Computed values

[r²SCAN] cubic LaMn7O12, Sn_Mn (4-fold site), on 1 of 14 sublattice sites (remark: doubtful): substitution energy E_sub = 2.04 eV
[HSE06] Yb5Cu2Cd intermetallic (space group Fmmm, #69), Lu_Yb (3-fold site), on 1 of 20 sublattice sites (remark: doubtful: it includes the strain energy of another functional's geometry): substitution energy E_sub = 0.11 eV
[GGA-PBEsol] CuZnP2O7 (space group C2, #5), F_O (site 1 of 4), on 1 of 28 sublattice sites: substitution energy E_sub = 0.30 eV
[PET-OMat-S (machine-learned potential)] niobium nickel silicide (NbNi9Si2) (space group P4/mmm, #123), Ag_Ni (site 1 of 4), on 1 of 36 sublattice sites: substitution energy E_sub = 2.17 eV